Computed values

BaCo2Sn8 [Cccm] by DFT-r2SCAN → net magnetization 0.00 μ_B/atom
FeCo14Ga [Cmmm] by DFT-r2SCAN → net magnetization 1.82 μ_B/atom